Crystal  Case  Method  Remark  8 eV total electron ionisation (EI) cross-section [Å²]  10 eV total electron ionisation (EI) cross-section [Å²]  12 eV total electron ionisation (EI) cross-section [Å²]  15 eV total electron ionisation (EI) cross-section [Å²]  20 eV total electron ionisation (EI) cross-section [Å²]  30 eV total electron ionisation (EI) cross-section [Å²]
gaseous SiCl2(NHtBu)  name: (tert-butylamido)dichlorosilicon  binary-encounter-Bethe (BEB) theory on Hartree-Fock orbitals with an ωB97M-V threshold  not checked against measurements  0.0178  0.293  0.645  2.27  7.00  14.0